According to r2SCAN meta-GGA, La4RuPb2 [I-42d] has an E_f of -0.56 eV per atom. According to r2SCAN meta-GGA, BBe3O7Ta [R3m] has an E_f of -2.89 eV per atom. At the r2SCAN meta-GGA level, LiPtO2 [C2/m] shows an E_f of -1.00 eV per atom. According to r2SCAN meta-GGA, LaPtSb [F-43m] has an E_f of -1.30 eV per atom. At the r2SCAN+rVV10 level, ClNaO2 [C2/c] shows an E_f of -0.79 eV per atom. In the lab, it shows a formation enthalpy of -72.65 kcal/mol (298 K). At the r2SCAN+rVV10 level, K2Na2P2Zn [R-3m] shows an E_f of -0.48 eV per atom. At the r2SCAN+rVV10 level, AgPO3 [P21/c] shows an E_f of -1.73 eV per atom. According to DFT (PBEsol), BiHf6Pb [Pm-3] has an E_f of -0.07 eV per atom.